First-principles data

At the HSE06 level, CeZnMoO6 [P21212] shows a magnetic moment of 0.0 μ_B/atom. At the PBEsol level, C3Cr4N [P-6m2] shows a magnetic moment of 0.0 μ_B/atom. According to r2SCAN, Au4Pd5Ti [Cmmm] has a magnetic moment of 0.0 μ_B/atom. According to PBEsol, N5Sc2Ti2Zr [R-3m] has a magnetic moment of 0.0 μ_B/atom. At the r2SCAN level, Rb3Nb8O12 [I4/mmm] shows a magnetic moment of 0.0 μ_B/atom. At the r2SCAN level, Cu2GaAlSe4 [I-4] shows a magnetic moment of 0.0 μ_B/atom. At the r²SCAN+rVV10 level, Cl38FHK8Sn8Sr8 [P1] shows a magnetic moment of 0.0 μ_B/atom. At the r2SCAN level, Ba2NO4SrV [P2_1/c] shows a magnetic moment of 0.0 μ_B/atom.